Compound, Space group, Case, Functional, Density of states within about 0.2 eV of the Fermi level [states/eV per atom]
(100)-oriented CoNbP surface, "Pnma, no. 62", 9.1-Å-thick slab, r2SCAN+rVV10, 0.842
(11-20)-oriented PdBaAs surface, "P-6m2, no. 187", 10.8-Å-thick slab, HSE06 hybrid DFT, 0.549
(100)-oriented W₄Ti₃ surface, "Fmm2, no. 42", 7.9-Å-thick slab, HSE06 hybrid DFT, 0.776
(110)-oriented In₂Y₃La surface, "Pmc2₁, no. 26", 4.7-Å-thick slab, HSE12, 0.672
ScRhAu2, I-4m2, "(100) surface, 8.1 Å film", r2SCAN+SOC, 0.398
TiV2Ru, F-43m, "(110) surface, 10.6 Å film", DFT (PBEsol), 1.172
MgRh2Si, Fm-3m, "(110) surface, 6.3 Å film", HSE06 hybrid DFT, 0.335
(110)-oriented ordered Ba₀.₇₅Ca₀.₂₅ surface, "P4/mmm, no. 123", 6.8-Å-thick slab, r2SCAN+SOC, 1.474
(100)-oriented GaNi₂Ge₂ surface, "Pmmn, no. 59", 8.0-Å-thick slab, HISS+SOC, 0.249
(100)-oriented Pt₄Sr₂Si₃ surface, "I-4m2, no. 119", 4.1-Å-thick slab, HSEsol, 0.365
Sn₂LaLi, "Cmcm, no. 63", -, r2SCAN+SOC, 0.280
(11-20)-oriented NiCoTaSi₃ surface, "R3m, no. 160", 3.9-Å-thick slab, DFT (PBEsol), 0.580